When monoclinic SiTeSe in C2/m, No. 12 is calculated with G₀W₀@r2SCAN (with r2SCAN's spin-orbit coupling added), the calculated least direct gap by G0W0 with spin-orbit coupling is 2.36 eV and the calculated excess of the least direct gap over the band gap by G0W0 with spin-orbit coupling is 0.23 eV.